First-principles data

Compound & Case & Functional & Remark & Result \\
\hline
amorphous In-Ga oxide (In:Ga = 2:1) & O atom (bonded to 2 In and 2 Ga; 3.95 Å from the defect) at interstitial H (charge +1; as a hydroxyl; nearest metals Ga at 2.5 Å, In at 2.7 Å, In at 2.8 Å, Ga at 3.1 Å and In at 3.1 Å) & LAK on r²SCAN geometries & such values missed their lab check; a learned potential made the glass; includes a lasting rearrangement of the glass & quadrupole coupling C_Q of ¹⁷O 1.43 MHz \\
amorphous In-Ga-Zn-O (In:Ga:Zn = 5:1:6) & O atom (bonded to 1 In and 3 Zn; 3.10 Å from the defect) at an O vacancy (charge +2; the missing O was bonded to 4 Zn; nearest metals Zn at 2.5 Å, Zn at 2.6 Å, Zn at 2.6 Å, Zn at 2.9 Å and Zn at 3.0 Å) & r2SCAN & such values missed their lab check; a learned potential made the glass & quadrupole coupling C_Q of ¹⁷O -1.31 MHz; field-gradient asymmetry η 0.30 \\
amorphous indium gallium oxide with an atomic In:Ga ratio of 1:1 & O atom (bonded to 3 In and 1 Ga; 3.20 Å from the defect) at an O vacancy holding two H (charge +2; as one H on metal and a hydroxyl; the missing O was bonded to 2 In and 1 Ga; nearest metals Ga at 1.8 Å, In at 2.3 Å, In at 2.9 Å, In at 3.7 Å and Ga at 3.7 Å) & r2SCAN & such values missed their lab check; a learned potential made the glass; the sign means little, as η is near 1 & quadrupole coupling C_Q of ¹⁷O 1.39 MHz; field-gradient asymmetry η 0.96 \\
amorphous gallium zinc oxide with an atomic Ga:Zn ratio of 1:1 & O atom (of a hydroxyl; neighbours Ga at 1.88 Å (which has 5 O), Zn at 2.12 Å (4 O); H at 0.970 Å; 0.97 Å from the defect) at interstitial H (charge +1; as a hydroxyl; nearest metals Ga at 2.4 Å, Zn at 2.7 Å, Ga at 2.8 Å, Zn at 2.8 Å and Ga at 3.4 Å) & HSE06 on r²SCAN geometries & such values missed their lab check; a learned potential made the glass; the sign means little, as η is near 1 & quadrupole coupling C_Q of ¹⁷O 6.98 MHz; field-gradient asymmetry η 0.95 \\